DFT results

Na4Ni5(PO4)2(P2O7)2 in P21/c | r2SCAN+U | E_form -2.23 eV atom⁻¹
tetragonal potassium silver fluoride K2Ag3F8 in #123 | r²SCAN | E_form -1.85 eV atom⁻¹
monoclinic dysprosium phosphide DyP5 in #11 | r²SCAN | E_form -0.66 eV atom⁻¹
orthorhombic Zr-Ti-Co compound ZrTi2Co in #62 | r²SCAN | E_form -0.12 eV atom⁻¹
tetragonal lutetium silver telluride LuAgTe2 in #113 | r2SCAN+rVV10 | E_form -0.99 eV atom⁻¹
monoclinic cesium barium chloride CsBa2Cl5 in #14 | r2SCAN+rVV10 | E_form -2.86 eV atom⁻¹
YPdPt4 in P-6m2 | r²SCAN | E_form -0.72 eV atom⁻¹
Cs2RaI4 in C2/m | r2SCAN+rVV10 | E_form -1.86 eV atom⁻¹
orthorhombic rubidium copper chloride Rb3CuCl5 in #72 | r2SCAN+rVV10 | E_form -1.80 eV atom⁻¹
monoclinic Ta-Rh-Pt compound TaRhPt4 in #12 | r²SCAN | E_form -0.52 eV atom⁻¹
tetragonal Y-Nb-Ir compound YNb2Ir2 in #139 | r²SCAN | E_form -0.65 eV atom⁻¹
orthorhombic La-Rh-Al compound LaRhAl in #62 | r²SCAN | E_form -0.86 eV atom⁻¹
hexagonal magnesium titanium gallium nitride MgTi4GaN2 in #187 | r²SCAN | E_form -1.17 eV atom⁻¹
tetragonal Mg-Zn-In compound Mg5ZnIn4 in #123 | r²SCAN | E_form -0.12 eV atom⁻¹
hexagonal Sc-Pt-Ga compound ScPtGa in #189 | r²SCAN | E_form -1.15 eV atom⁻¹
orthorhombic Ba-Pd-Au compound BaPd6Au6 in #71 | r²SCAN | E_form -0.25 eV atom⁻¹